r2SCAN+rVV10 predicts that the band of the bend of OH bonded to Si (mixed with the Si-O stretch of OH bonded to Si; motion of the slab's own bonds; the lower in wavenumber of 2 such; 4 modes per cell) at the reacting site after the step O-H* + HfCp2Cl2 → O-Hf(C5H5)2Cl* + HCl on α-cristobalite SiO2(101) with a single-silanol density of 4.9 nm⁻² (in-plane cell area of 1.6 nm²) (remark: such values missed their lab check in r2SCAN+rVV10; the product may have lower forms) has an intensity-weighted mean harmonic frequency of 889 cm-1.
r2SCAN+rVV10 predicts that the band of the symmetric Zn-O stretch of OH bonded to two Zn (one mode per cell) at the reacting site after the step O-H* + O-AlCl2* → (O)2AlCl* + HCl (earlier: AlCl3 monomer binds at O-H and loses Cl as HCl) on amorphous InGaZnO4 with 6.9 OH per nm² (1.2 nm² cell) (remark: such values missed their lab check in r2SCAN+rVV10; one small patch, and a learned potential made the glass; other bonds also changed, which the equation doesn't show; the product may have lower forms; less sure, as it couples to atoms that were held) has a harmonic frequency of 427 cm-1 and a harmonic frequency ω of the deuterated analog (D for H) of 417 cm-1.
r2SCAN+rVV10 gives the band of the antisymmetric deformation of CH3 bonded to Si (6 modes per cell) at the reacting site before the step O-SiMe3* + ZnEt2 → O-ZnEt* + SiMe3Et (earlier: SiMe3(NMe2) binds at O-H and loses NMe2 as HNMe2) on hydroxylated α-Al2O3(0001) surface with 15.3 bridging OH groups per nm² (in-plane cell area of 1.4 nm²) (remark: such values missed their lab check in r2SCAN+rVV10) an intensity-weighted mean harmonic frequency of 1485 cm-1 and a harmonic frequency ω of the deuterated analog (D for H) of 1071 cm-1.
DFT (PBEsol) gives the band of the N-C stretch of CH2 bonded to C and N (mixed with the C-C stretch of CH3 bonded to C; the 3rd highest in wavenumber of 4 such; 2 modes per cell) at the reacting site after the step Hf(NEtMe)4 → Hf(NEtMe)3* + NEtMe* on bare β-Si3N4(0001) (1.5 nm² cell) (remark: such values missed their lab check in r2SCAN+rVV10; the product may have lower forms) an intensity-weighted mean harmonic frequency of 864 cm-1.
rev-vdW-DF2 gives the band of the bend of OH bonded to two Hf (the highest in wavenumber of 3 such; 4 modes per cell) on hydroxylated monoclinic HfO2(001) (bridging OH density 7.6 nm⁻²) (in-plane cell area of 1.1 nm²) (remark: such values missed their lab check in r2SCAN+rVV10) an intensity-weighted mean harmonic frequency of 1104 cm-1.
rev-vdW-DF2 predicts that the band of the Si-H stretch of SiH bonded to two Ge and Si (one mode per cell) at the reacting site after the step SiH2* → SiH* + H* (bridging neighbouring atoms of two dimers in one row (Ge and Ge)) on otherwise clean Si(001)-2×1 (2.4 nm² cell) (remark: the product may have lower forms) has a harmonic frequency of 1986 cm-1.
r2SCAN+rVV10 predicts that the band of the symmetric C-H stretch of CH3 bonded to C (one mode per cell) at the reacting site after the step AlMe2(OiPr) → AlMe(OiPr)* + Me* on bare Ru(0001) (1.0 nm² cell) (remark: such values missed their lab check in r2SCAN+rVV10; the product may have lower forms) has a harmonic frequency of 3019 cm-1, a fundamental frequency in the Morse oscillator model of 2891 cm-1 and a harmonic frequency ω of the deuterated analog (D for H) of 2169 cm-1.